First-principles data

rev-vdW-DF2 predicts that chd adsorbed on Ru(0001) precovered with 1.9 chd per nm² (1.59 nm² cell, chd: 1,3-cyclohexadiene) has a shortest bond from adsorbate C to surface Ru of 2.17 Å, a shortest bond from adsorbate H to surface Ru of 1.92 Å, a longest C-C bond length within the adsorbate of 1.53 Å and a C-H bond length within the adsorbate of 1.15 Å.